Calculated properties

Crystal, Space group, Case, Theory, Remark, Result
the reaction SiCl2CH3* → CH3* + SiCl2* on W(110), -, -, rev-vdW-DF2, "this method missed its lab check; only an estimate, as no saddle converged; further bonds break past the saddle", activation barrier relative to the adsorbed reactant 1.04 eV
the reaction CH2CHCHCH* → CH2CHCCH* + H* on Ir(100), -, -, rev-vdW-DF2, not checked against measurements, reaction energy at infinite separation of the adsorbed species -0.34 eV
monoclinic HfO2, P21/c, "La on Hf's site next to Si on Hf's site, charge -1, C1 symmetry, local vibrational mode: the 3rd highest of 3", PBEsol at r2SCAN's lattice, "its lab check passed, but had no case like this; the structure may be metastable in r2SCAN; may lie within the host's longitudinal optical band", vibrational frequency in the harmonic approximation 805 cm⁻¹
amorphous In-Zn oxide (In:Zn = 5:1), -, "O atom (bonded to 4 In; 3.54 Å from the defect) at an O vacancy (charge 0; the missing O was bonded to 3 In; nearest metals In at 1.8 Å, In at 1.9 Å, In at 2.4 Å, Zn at 3.0 Å and In at 3.8 Å)", r2SCAN, not checked against measurements; a learned potential made the glass; with the core hole its sign may differ, initial-state O 1s binding energy relative to the average for oxygen in the defect-free film 0.16 eV; initial-state O 1s core-level shift (CLS) from the same atom's binding energy in the pristine structure 0.13 eV
wurtzite aluminum nitride, -, "Be–Y defect pair (Be_Al–Y_Al), charge 0, spin 1/2, about C1 symmetry, nucleus: Y with 5 N at 2.13 to 2.87 Å, part of the defect, 2.19 Å from the atom with the most spin", r2SCAN on HSE06 geometries, -, atomic spin population (Voronoi partitioning) 0.054 electrons
"elementary step Si3H8* → SiH3SiH2SiH2* + H* on CoSi(100) (Co/Si termination, Si precoverage 13.7 nm⁻²)", -, slab cell with a surface area of 1.17 nm², r2SCAN+rVV10//rev-vdW-DF2, the same calculation in rev-vdW-DF2 missed its lab check on clean surfaces' barriers; the slab's lower magnetic state isn't used; it binds differently on the clean surface; the clean surface's value is doubtful, "transition-state destabilization relative to the clean surface, both energies referenced to the gas (positive = less stable) 3.80 eV"
rock salt Al0.67Sc0.33N with As on 8.33% of the anion sites, -, "stress-free, one quasi-random Al32Sc16N44As4 cell", r2SCAN+rVV10, -, mean q_B(Al) 2.49 e; mean q_B(Sc) 1.88 e; mean q_B(As) -2.05 e; mean q_B(N) -2.31 e
"aqueous-phase reaction Si(SiH3)(SnH3)(OH)-SiH3 + HF2⁻ (Si–Si cleavage, SiGeSn cluster model)", -, "associative pathway, 3 additional explicit waters, etchant concentration 1 mol/L", PBE0-D3(BJ)/SMD//B3LYP-D4, this method missed its lab check; the change with temperature is unreliable, log10 of the pseudo-first-order Eyring rate constant per bond in s⁻¹ at 80 °C and 1 mol/L etchant 0.0